Calculated properties

## wz-Al0.75Sc0.25N:Ca,Hf with 2.08% Ca and 2.08% Hf as percentages of all cation sites, unstressed, disorder represented by a single Al34Sc12HfCaN48 quasirandom cell
DFT (LDA) results
clamped static relative permittivity perpendicular to the c axis: 9.63
static dielectric tensor component ε_33 at fixed strain: 12.99

## w-GaN with mutually compensating cation and nitrogen vacancies (2.08% and 2.08% of the respective sublattices), Ga47N47 supercell, zero stress
hybrid DFT (HSE06) results
clamped static relative permittivity perpendicular to the c axis: 9.29
static dielectric tensor component ε_33 at fixed strain: 10.63

## wz-AlN:Mg,Ta with 33.3% Mg and 16.7% Ta as percentages of all cation sites, unstressed, disorder represented by a single Al24Mg16Ta8N48 quasirandom cell
DFT-PBEsol results
clamped static relative permittivity perpendicular to the c axis: 9.84
static dielectric tensor component ε_33 at fixed strain: 14.65

## wurtzite ZnO with Mg on 50% of the cation sites, stress-free, one quasi-random Zn24Mg24O48 cell
DFT (r2SCAN) results
remark: not checked against measurements
clamped static relative permittivity perpendicular to the c axis: 6.76
static dielectric tensor component ε_33 at fixed strain: 7.83

## wurtzite AlN with carbon and oxygen impurities occupying 4.17% and 4.17% of the anion sublattice, respectively, Al48C2N44O2 supercell, zero stress
r2SCAN+rVV10 results
clamped static relative permittivity perpendicular to the c axis: 7.96
static dielectric tensor component ε_33 at fixed strain: 9.60

## wz-ZnO with a cation-site Cd concentration of 25%, unstressed, disorder represented by a single Zn36Cd12O48 quasirandom cell
hybrid DFT (HSE06) results
remark: not checked against measurements
clamped static relative permittivity perpendicular to the c axis: 8.64
static dielectric tensor component ε_33 at fixed strain: 9.70

## wz-GaN with a cation-site B concentration of 20.8%, unstressed, disorder represented by a single Ga38B10N48 quasirandom cell
DFT (LDA) results
remark: not checked against measurements
clamped static relative permittivity perpendicular to the c axis: 9.92
static dielectric tensor component ε_33 at fixed strain: 13.30

## wz-Al0.67Sc0.33N with a cation-site In concentration of 16.7%, unstressed, disorder represented by a single Al24Sc16In8N48 quasirandom cell
DFT (LDA) results
clamped static relative permittivity perpendicular to the c axis: 10.32
static dielectric tensor component ε_33 at fixed strain: 13.80